Q: What does r2SCAN+rVV10 give for an isolated slab with 8 metal-atom layers built from bulk P42/nmc HfO₂ in the (100) orientation (indexed on a 3.6 × 3.6 × 5.2 Å cell, with 1 × (3 O replaced by 2 N) on each face per 37 Å² cell) (remark: not checked against measurements; it may have no barrier to the lower form; only metastable)?
A: The energy above the lowest structure found for this film is 55 meV per cation.

Q: What does RPBE give for cobalt substituted for nickel at the coincidence interface of NiAl(110) and oxygen-terminated alpha-quartz SiO₂(0001) (one solute atom per 1.74 nm², matched at 15:8 surface cells, rotated by 30°, SiO2 strained by 2.9% and 0.8%) (remark: the same calculation in r2SCAN missed its lab check; an idealized interface, with no sites tried inside the SiO2; the partner has distorted; the conductor would break within itself first; the fracture surfaces are metastable; the bare oxygen-rich face may have a lower form)?
A: The Rice-Wang change in the work of separation per solute atom (negative if embrittling) (solute on the NiAl fracture surface) is -0.07 eV.

Task: estimate the HSE06 + one-dimensional multiphonon theory result for a Zn dopant on an Al site paired with a H interstitial (Zn_Al–Hᵢ) in wurtzite AlN (net spin 1 μB at charge -1 and 0 μB at charge -2) (remark: one charge is never the lowest (negative U); the pair isn't bound at some charges; from an extrapolated curve; other routes probably dominate; such values missed their lab check badly, and real capture can be far faster).
Answer: direct multiphonon capture cross-section at 300 K (hole capture at charge -2) 6.6e-20 cm², direct multiphonon capture cross-section at 150 K (hole capture at charge -2) 8.2e-20 cm², direct multiphonon capture cross-section at 450 K (hole capture at charge -2) 1.1e-19 cm², direct multiphonon capture coefficient at 300 K (hole capture at charge -2) 6.1e-13 cm³/s and activation energy of the capture cross-section near 300 K (hole capture at charge -2) 0.01 eV

Q: What does HSE06 on r2SCAN geometries give for an In atom (bonded to 5 O; 3.47 Å from the defect) at an O vacancy (charge +2; the missing O was bonded to 2 In and 1 Zn; nearest metals Zn at 1.7 Å, In at 2.5 Å, In at 2.6 Å, In at 3.4 Å and In at 3.5 Å) in amorphous mixed oxide of indium, gallium and zinc in the atomic proportions 10:1:1 (remark: such values missed their lab check, which had only other elements; a learned potential made the glass; the sign means little, as η is near 1)?
A: The quadrupole coupling C_Q of ¹¹⁵In is 104 MHz.

Task: estimate the RPBE on r2SCAN geometries result for the recoil ejection of SiH2F from the surface of H/Si(111) (initially one H atop each surface Si) with 3.5 × 10¹⁴ cm⁻² of added HF (kick along the outward normal to the group SiH2F as a whole, which has 1 Si-Si bond to the surface and whose Si lies 0.64 Å below the highest atom, 1.15 nm² cell at 0 K) (remark: the same calculation in r2SCAN missed its lab check on differences between elements' cohesive energies).
Answer: frozen-atom removal energy (to take neutral SiH2F far away with every atom frozen) 2.69 eV

Task: estimate the PBEsol on rescaled r2SCAN geometries result for a free-standing (001) nanofilm (thickness 4.1 nm) of tantalum arsenide (TaAs) (I4₁md) (28 atomic layers, unlike faces with the top one Ta-terminated, 300 K, current along the more conductive in-plane <100> axis) (remark: not checked against measurements; the relaxation wasn't fully converged).
Answer: ballistic conductance per width 10.3 G₀/nm, ballistic conductance per cross-sectional area 0.195 ×10¹⁵ S/m², ratio to the bulk's ballistic conductance per area 4.81, ratio to the bulk's conductivity (at the same constant relaxation time) 3.59 and share of the ballistic conductance in the majority spin channel 52 %

Q: What does RPBE-D3(0) on r2SCAN+rVV10 geometries give for a defect-free freestanding 1H-WSe₂ monolayer with one Se atom on it (at the transition state for passing through) (remark: bonds of the sheet break open; new bonds form within the sheet; the top is a crossing of two spin states, not a saddle; changing places with one of the sheet's atoms may be far easier)?
A: The net spin moment is 2 μB.

Task: estimate the rev-vdW-DF2 result for an ordered monolayer of the thiol C10H5F17S (R-SH → RS* + ½ H2, R = 1H,1H,2H,2H-perfluorodecyl) on pristine (100) face of ZrN (remark: not checked against measurements; a small difference, which magnifies errors).
Answer: reaction energy per added molecule (on going from 2.73 to 3.18 per nm², negative if favourable) -1.5 eV and reaction energy per added molecule (on going from 3.18 to 3.82 per nm², negative if favourable) -2.2 eV

Q: What does PBEsol on HSE06 geometries give for a Pd dopant on an Al site (Pd_Al) in sapphire (Al₂O₃) (charge 0, spin 1/2, about C1 symmetry, nucleus: Al with 6 O at 1.85 to 1.98 Å, 2.81 Å from the atom with the most spin)?
A: The quadrupole coupling eQVzz/h of ²⁷Al is 1.46 MHz and the net spin on the atom (in its Voronoi cell) is -0.001 electrons.

Task: estimate the harmonic transition-state theory on r2SCAN+rVV10//rev-vdW-DF2 result for SiHCl₃(ads) → SiHCl₂(ads) + Cl(ads) over Cl-precovered (8.5 per nm²) Co/Si-terminated CoSi(100) (1.17 nm² cell) (remark: the same calculation in rev-vdW-DF2 missed its lab check on clean surfaces' barriers; the surface itself rearranges; the layer rearranges into a higher form than its reference, and a lower one may exist; the energy of spin polarization is rev-vdW-DF2's; the saddle has no imaginary mode on a rigid slab; the slab's lower magnetic state isn't used).
Answer: log10 of the backward rate constant in s⁻¹ (300 °C, per site at unit coverages) 9.2

Task: estimate the r2SCAN+rVV10 on rev-vdW-DF2 geometries result for an ordered monolayer of the amine C10H6F17N (R-NH2 → RNH2*, R = 1H,1H,2H,2H-perfluorodecyl) on bare tetragonal SrTiO3(001), SrO-ended (2.2 molecules per nm², 2 per cell) (remark: not checked against measurements).
Answer: reaction energy per molecule (from the uncoated surface and the gas, negative if favourable) -1.58 eV

Task: estimate the DFT-r2SCAN result for a Ga atom (with a share of the trapped electrons; neighbours O at 1.88, 1.90 and 1.99 Å; nearest metal Zn at 2.34 Å; 4.6 Å from the defect) at interstitial H (charge -1; as a hydroxyl; nearest metals Zn at 2.5 Å, Zn at 2.6 Å, Zn at 3.0 Å, Ga at 3.0 Å and Zn at 3.2 Å) in amorphous Ga-Zn oxide (Ga:Zn = 1:1) (remark: such values missed their lab check; a learned potential made the glass; metals trap two of the electrons).
Answer: quadrupole coupling C_Q of ⁷¹Ga -32.4 MHz and field-gradient asymmetry η 0.52